Simulation summary

Compound, Space group, Method, Result
Gd7P3Se6, "P-31m, no. 162", DFT (PBE), formation energy -1.79 eV atom⁻¹
PtSbAs, "P213, no. 198", DFT (r2SCAN), modulus of rigidity 82 GPa; Young's modulus E 204 GPa
Cs4Ag2O, "I4/mmm, no. 139", DFT (PBE), mean atomic volume 48.8 Å^3/atom
LiPtF6, "R-3, no. 148", DFT (r2SCAN), maximum on-site magnetic moment 0.37 μB; net magnetization 0.12 T; magnitude of the spin polarisation of the Fermi-level density of states 100 %; magnetic energy difference ΔE = E_other − E_FM (lowest-energy other order) 5 meV per magnetic atom
KMgAlP2, "I-4m2, no. 119", DFT (r2SCAN), electronic contribution to the dielectric constant from r2SCAN 5.74
Rb2AuRhBr6, "Fm-3m, no. 225", HSEsol, mean atomic volume 28.4 Å^3/atom
YZnPO, "R-3m, no. 166", r2SCAN+rVV10, formation energy -2.11 eV atom⁻¹
1T-HfTe2, "P-3m1, no. 164", r2SCAN+D4, mass per unit volume 7.62 g/cm³; energy above the lowest-energy combination of other phases -133 meV per atom; DOS at the Fermi level 0.10 per eV per atom